At the r2SCAN meta-GGA level, Cd5MgSe2Te4 in P3m1, no. 156 shows an electron effective mass of 0.12 electron masses.

At the OFR2 level, In2GaP3 in R3 shows an electron effective mass of 0.09 electron masses.

At the DFT (PBEsol) level, O5Sc2Ti in Cmcm, no. 63 shows an electron effective mass of 2.97 electron masses.

At the DFT (PBEsol) level, Ca2ClFH4Rb2 in I4/mmm, no. 139 shows an electron effective mass of 0.51 electron masses.

At the TASK level, O6SnSr2Zr in C2/m, no. 12 shows an electron effective mass of 0.52 electron masses.

At the HSE06 hybrid DFT level, Ba2CuFO2 in R-3m, no. 166 (remark: doubtful) shows an electron effective mass of 1.23 electron masses.

According to MVS, GaInN3Sc in P3m1, no. 156 has an electron effective mass of 0.51 electron masses.

According to DFT-LDA, Se4O9 in R-3 has an electron effective mass of 1.71 electron masses.

At the TASK level, Al3As2GaPSb in Pm, no. 6 shows an electron effective mass of 0.15 electron masses.

At the optPBE-vdW level, GaB4As4Sb in Imm2 shows an electron effective mass of 0.34 electron masses.

According to DFT-LDA, LiYRhP in F-43m has an electron effective mass of 0.39 electron masses.

At the DFT (PBEsol) level, O2RbTl in R-3m, no. 166 (lattice fixed to that of RbLaO2) shows an electron effective mass of 0.23 electron masses.

According to r²SCAN+D3(BJ)-ATM, Li3Lu2ScTe6 in P-31m, no. 162 has an electron effective mass of 0.53 electron masses.

At the SG4 level, HfSn5Se12 in C2 (remark: doubtful: it relaxed to a cell whose proportions differ from the given one's by over 8%) shows an electron effective mass of 0.63 electron masses.

At the revTPSS level, Cu3O6Sc2Y in C2/m, no. 12 (remark: doubtful) shows an electron effective mass of 0.68 electron masses.

At the mBEEF level, GePb2SSe2 in Imm2, no. 44 shows an electron effective mass of 0.18 electron masses.

According to r2SCAN meta-GGA, As3Cd2Ge2P in C2, no. 5 has an electron effective mass of 0.04 electron masses.

According to DFT (PBEsol), Rb2LiIrBr6 in P-3m1 has an electron effective mass of 0.92 electron masses.

According to DFT-LDA, Pb6STe5 in P-3m1, no. 164 (remark: doubtful) has an electron effective mass of 0.11 electron masses.

At the DFT (PBEsol) level, BaCa2Mg6Sb6 in P-31m, no. 162 shows an electron effective mass of 0.30 electron masses.

At the optB88-vdW level, C5HfSi4 in P3m1, no. 156 shows an electron effective mass of 0.88 electron masses.

According to r2SCAN meta-GGA, HgMgS2 in Cm, no. 8 has an electron effective mass of 0.20 electron masses.

At the DFT-LDA level, RbRhS2 in R-3m shows an electron effective mass of 0.34 electron masses.

According to DFT (PBEsol), LaLiTe2 in P-3m1, no. 164 has an electron effective mass of 0.48 electron masses.

According to r²SCAN-L, BaO8SrW2 in I-4m2, no. 119 has an electron effective mass of 1.16 electron masses.

According to r2SCAN meta-GGA, Al4As5B in R3m, no. 160 has an electron effective mass of 0.12 electron masses.

According to AK13, AsCa4ClTe2 in I4/mmm, no. 139 has an electron effective mass of 0.49 electron masses.

According to r²SCAN+rVV10, BrF2K3 in Immm, no. 71 has an electron effective mass of 0.47 electron masses.

According to DFT (PBEsol), BeZnS2 in I-42d has an electron effective mass of 0.39 electron masses.

According to r²SCAN+D3(BJ), PtS6Se2 in C2/m, no. 12 has an electron effective mass of 0.49 electron masses.

At the rVV10 level, Ga2H2STe in P1, no. 1 shows an electron effective mass of 0.28 electron masses.

According to r2SCAN meta-GGA, AlInS2 in Pnma, no. 62 has an electron effective mass of 0.33 electron masses.